Computed values

compound	symmetry	case	method	bulk modulus [GPa]
trigonal SrPbMgH₆	P3m1	at the lattice parameters of BaSrMgH₆	HSE06	21
PtGeS	Pca21	-	r2SCAN	148
Al7P2AsSb4	R3m	-	PET-MAD-S 1.6 (machine-learned potential)	60
Heusler MnNi2Sb	Fm-3m	-	PET-OMat-S (machine-learned potential)	130